With RPBE ΔSCF on r2SCAN+rVV10 geometries, we obtain for a surface Ta atom (bonded to 10 Ta, and to O of the adsorbate; level with the adsorbate-free surface's top heavy atom; one of 2 alike) beside reacted EtOH (split into C2H5O (on Ta) and H (on Ta)) on bare (110)-oriented tantalum surface (adsorbate coverage of 0.81 per nm²) (remark: other products may be lower) a binding energy of the Ta 4f7/2 photoemission line (zero at the Fermi level, calibrated using one measured line) of 22.02 eV and a Ta 4f7/2 CLS relative to the substrate component of 0.46 eV.